Simulation summary

crystal  symmetry  case  theory  remark  result
YIn7  Fm-3m  neutral In-on-Y antisite, 32-atom cell  HSE06 hybrid DFT  -  DOS within ~0.4 eV of E_F 0.435 states/eV per atom
triclinic V2Ni13  P-1  neutral Ni-site vacancy (v_Ni) (site 4 of 7), 30-atom host supercell, Ni-rich regime  r2SCAN meta-GGA  -  energy of formation 1.59 eV
(1 0 1)-oriented tetragonal TaPt surface  P4/mmm  13.8 Å thick  r2SCAN meta-GGA  -  E_surf 2.37 J m-2
tetragonal LaTi2Rh2  I4/mmm  neutral Ti-on-La antisite defect (Ti_La), 25-atom cell, chemical potentials of the pure elements  HSE06 hybrid DFT  doubtful: it includes the strain energy of another functional's geometry  energy of formation 2.19 eV
TiAl6  C2/m  (100) surface, 14.2 Å film  HSE06 hybrid DFT  -  vacuum work function 3.85 eV
monoclinic Sr2SiO4  -  substitutional Ni on the Si site (Ni_Si), 1 in every 4 substituted  r2SCAN meta-GGA  -  substitution energy E_sub 8.54 eV
monoclinic AgScO2  C2/m  -  HSE06 hybrid DFT  -  median energy of optical transitions 7.198 eV
monoclinic Hf2ZrTiS8  Pm  -  HSE06+D3  -  volume per atom 22.0 A^3/atom
(1 1 0)-oriented tetragonal CsBr2 surface  I4/mmm  10.3 Å thick  r2SCAN meta-GGA  -  valence band maximum below the vacuum level 5.82 eV
(10-11)-oriented rhombohedral CoCu surface  R-3m  4.3 Å thick  HSE06 hybrid DFT  doubtful: it includes the strain energy of another functional's geometry  E_surf 1.67 J m-2
Ti3Mo3Al2  R32  Pb substituting for Mo, 1 in 12  PET-OMAD-S (machine-learned potential)  -  substitution energy E_sub 1.22 eV
dreyerite (BiVO4)  -  substitutional Y on the vanadium site (Y_V), 1 in every 6 substituted  mBEEF  -  computed maximum bandgap in the neighbourhood of the Fermi energy 1.885 eV; computed energy separation between the highest filled and lowest empty states 0.000 eV
rhombohedral TiP2S6  R3  2D sheet, layer number N = 1  DFT-LDA  -  electron affinity χ 5.00 eV
rhombohedral Ag3Bi3ZrS8  R-3m  -  DFT (PBEsol)  -  hole conductivity effective mass (directional harmonic mean) 0.206 m₀
Ga6N3P2As  C222  Si substituting for P, 1 in 4  r²SCAN+D4  doubtful: it includes the strain energy of another functional's geometry  substitution energy E_sub 2.40 eV
(1 0 0)-oriented orthorhombic BaZnO2 surface  Pnma  14.9 Å thick  r²SCAN+SOC  -  valence band maximum below the vacuum level 3.14 eV
monoclinic Mn2SnS6  C2/m  -  r²SCAN+rVV10  -  magnetization M 0.67 μ_B/atom
InVO4-V  -  substitutional Sb on the In site (Sb_In), 1 in every 4 substituted  HSE06 hybrid DFT  -  computed maximum bandgap in the neighbourhood of the Fermi energy 1.577 eV; computed energy separation between the highest filled and lowest empty states 1.577 eV
(1 0 0)-oriented monoclinic CsAuSe3 surface  C2/c  9.1 Å thick  r2SCAN meta-GGA  -  electron affinity χ 3.42 eV
Ho2O3  P-3m1  (11-20) surface, 5.4 Å film  DFT (PBEsol)  not the ground state  valence band maximum below the vacuum level 3.21 eV
Ti2InS  R-3m  -  DFT (PBEsol)  -  formation energy -0.88 eV atom⁻¹
Y3Sc3In2N8  Pm  Pb substituting for In (site 1 of 2), 1 in 4  r2SCAN meta-GGA  -  computed maximum bandgap in the neighbourhood of the Fermi energy 0.625 eV; computed energy separation between the highest filled and lowest empty states 0.000 eV
Ba4SeTe3  Cmmm  neutral H interstitial, 32-atom cell, from the pure elements  r²SCAN+D3(BJ)  doubtful  energy of formation 1.72 eV
monoclinic MnFe5Co6  C2/m  substitutional Cu on the Co site (Cu_Co) (next to 6 Fe and 2 Mn), 1 in every 12 substituted  r2SCAN meta-GGA  -  DOS within ~0.4 eV of E_F 0.316 states/eV per atom; spin polarization around the Fermi energy -12.53 %; net spin magnetization integrated over the cell 55.52 μ_B; maximum local spin moment 3.465 μ_B
(10-11)-oriented rhombohedral Fe3Ga2 surface  R-3m  12.5 Å thick  DFT (PBEsol)  -  magnetization M 1.09 μ_B/atom
orthorhombic La5Ge2Te  Fmmm  neutral Te self-interstitial (Te_i), supercell size: 32 atoms  DFT (PBEsol)  -  DOS within ~0.4 eV of E_F 0.926 states/eV per atom
tetragonal BaSr2GaO4F  I4/mcm  substitutional Ge on the Ga site (Ge_Ga), 1 in every 4 substituted  DD-r²SCANH  -  computed maximum bandgap in the neighbourhood of the Fermi energy 4.271 eV; computed energy separation between the highest filled and lowest empty states 2.316 eV; net spin magnetization integrated over the cell 1 μ_B; maximum local spin moment 0.155 μ_B
trigonal Rb2NaRhBr6  P-3m1  -  HSE12s  -  computed min. direct gap 3.449 eV
WIrCo2  Cmcm  (010) surface, 8.9 Å film  HSE06 hybrid DFT  doubtful: it includes the strain energy of another functional's geometry  E_surf 3.14 J m-2
cubic Ba2LaFeO6  Fm-3m  -  HSE06 hybrid DFT  not the ground state  K_0 133 GPa
BaNi2Si  P63/mmc  neutral Ni vacancy, 32-atom cell  r2SCAN meta-GGA  -  average outward relaxation of the first-neighbor shell around the defect 0.005 angstrom; maximum host-atom displacement Δr_max 0.170 angstrom
Hf3Zr2S5Se5  Cm  sheet, 2 layers  r²SCAN+D3(BJ)  -  hole conductivity effective mass (directional harmonic mean) 0.224 m₀